Interstitial oxygen at a coherent (111) twin boundary in iridium (Ir) (space group Fm-3m) was studied in DFT-r2SCAN, where its Q<sub>Bader</sub>(O), lowest-energy fault site equals -0.95 e, its nearest-neighbour distance of O at the lowest-energy site in the fault equals 1.945 Å, its Bader charge on O in the bulk-like region far from the fault equals -0.95 e, its nearest-neighbor distance of O far from the fault equals 1.945 Å and its V<sub>rel</sub> (far from the fault) equals 11.4 Å³.